First-principles data

We ran r²SCAN on MgFe5As6 in P21/m and found that its elastic shear modulus is 50 GPa and its tensile modulus is 120 GPa.
When Ge2Sb4Te3 in No. 164 is calculated with r2SCAN+D4, the bulk modulus is 29 GPa.
We ran r2SCAN+rVV10 on Zn3O2Te in No. 1 (spin polarisation off) and found that its mean atomic volume is 17.1 Å^3/atom.
We ran HSE on BaOs2O6 in No. 162 and found that its largest local moment is 1.33 Bohr magnetons, its saturation magnetic polarisation J_s is 0.00 T and its magnetic energy difference ΔE = E_other − E_FM (lowest-energy other order) is -192 meV per magnetic atom.
We ran r²SCAN on Ti2Fe2RhSn in P-3m1 and found that its elastic shear modulus is 85 GPa and its tensile modulus is 215 GPa.
When Ba3Ni3As4 in No. 12 is calculated with r²SCAN, the calculated density is 5.97 g cm⁻³, the decomposition energy ΔE_d (compound minus competing phases) is 20 meV/atom, the cohesive energy per atom is 4.04 eV/atom and the density of states at the Fermi level is 0.40 per eV per atom.
When the (02-21) surface plane of ordered CaMg1.5Zn0.5P2 in No. 164 is calculated with r²SCAN, the ionization energy is 4.12 eV.
When Cr2IrO6 in P42/mnm (j: 0.4, double counting: following, bands: pbesol, kelvin: 600) is calculated with PBEsol+DMFT at 600 K with J = 0.4 eV, paramagnetic, the DMFT bandgap E_g in the PM phase is 0.0 eV, the max. long-lived local moment m_z (DMFT, PM phase) is 2.05 Bohr magnetons and the largest single-axis instantaneous local moment from dynamical mean-field theory is 2.47 Bohr magnetons.
We ran r²SCAN on MoCrP2 in P-6m2 (no spin) and found that its formation energy is -0.54 eV/atom.
When Bi2Fe2O5 in No. 46 is calculated with r2SCAN+U+rVV10, the theoretical E_g is 1.16 eV.
When CaNb16O40 in I4/mmm is calculated with r²SCAN (remark: the magnetic order is undecided), the total magnetic moment per atom is 0.02 Bohr magnetons per atom.
We ran PBEsol+DMFT at 600 K with a fixed double counting on La8MgCo6 in R-3 (double counting: fixed, kelvin: 600) and found that its spectral weight on magnetic ions normalised to the total at the poorer edge of the DMFT energy gap, assigned 0 if there is no gap or a broad band sets it is 0.00 %.
We ran r²SCAN on Y2MoO5 in No. 2 and found that its mean atomic volume is 13.0 Å^3/atom.
When rock-salt barium monosulfide in No. 225 is calculated with r²SCAN, the calculated density is 4.24 g cm⁻³, the decomposition energy ΔE_d (compound minus competing phases) is -330 meV/atom and the cohesive energy per atom is 4.92 eV/atom. As measured, it has a density of 4.25 g/cm³ (cubic, 298 K) and a cohesive energy of 226 kcal/mol (298 K).
We ran r²SCAN on Y2Be2[B2O6(OH)](OH)3 in P21 and found that its calculated density is 3.90 g cm⁻³, its decomposition energy ΔE_d (compound minus competing phases) is 38 meV/atom and its cohesive energy per atom is 5.86 eV/atom.
When TiSn3Sb5 in No. 47 is calculated with r2SCAN+rVV10, the formation energy is -0.10 eV/atom.
When MgCr2ZrTe5 in No. 12 is calculated with r2SCAN+rVV10, the calculated density is 5.96 g cm⁻³, the decomposition energy ΔE_d (compound minus competing phases) is 74 meV/atom, the cohesive energy per atom is 3.77 eV/atom and the density of states at the Fermi level is 0.32 per eV per atom.
We ran r2SCAN+rVV10 on In4As2S3 in No. 1 and found that its calculated density is 4.86 g cm⁻³, its decomposition energy ΔE_d (compound minus competing phases) is 39 meV/atom and its cohesive energy per atom is 3.43 eV/atom.
We ran r²SCAN on the (1 3 1) surface plane of NbNiSi in No. 63 and found that its surface energy is 2.58 J/m².
When the (0 0 1) surface plane of SrCaFeNbO6 in No. 9 is calculated with r²SCAN (remark: may be polar), the surface energy is 1.20 J/m².
We ran r2SCAN+DMFT at 600 K with a fixed double counting on Ba2Fe3IrAs4 in No. 129 and found that its spectral weight on magnetic ions normalised to the total at the poorer edge of the DMFT energy gap, assigned 0 if there is no gap or a broad band sets it is 0.00 %.
When Ru2VO5 in No. 15 is calculated with r2SCAN+U, the formation energy is -1.57 eV/atom.
When CoGaGeO5 in No. 9 is calculated with r2SCAN+U, the formation energy is -1.73 eV/atom.
We ran r²SCAN on HfTi2Fe2Rh3Sn3 in No. 44 and found that its bulk modulus is 154 GPa.
When VPd5 in P4/nmm is calculated with r²SCAN, the bulk modulus is 185 GPa.
When Na2AgGaBi2 in P3m1 is calculated with r2SCAN+rVV10, the calculated density is 6.99 g cm⁻³, the decomposition energy ΔE_d (compound minus competing phases) is 54 meV/atom, the cohesive energy per atom is 2.47 eV/atom and the density of states at the Fermi level is 0.27 per eV per atom.
We ran r²SCAN on the (010) surface of K2NiAs2 in Cmcm (no spin) and found that its surface energy is 0.26 J/m².
When Ti3Mn3C in No. 227 is calculated with GGA-PBEsol (remark: the magnetic order is undecided), the total magnetic moment per atom is 0.10 Bohr magnetons per atom.
When Cd7CoCr22S40 in Cm is calculated with r²SCAN, the formation energy is -0.98 eV/atom.
We ran r2SCAN+rVV10 on PtZrIrS5 in R-3m and found that its total magnetic moment per atom is 0.00 Bohr magnetons per atom.
When Cs2Zn2Sb4Te9 in No. 12 is calculated with HSEsol, the total magnetic moment per atom is 0.00 Bohr magnetons per atom.
When Cu2CrVO4 in No. 10 is calculated with r²SCAN, the formation energy is -1.81 eV/atom.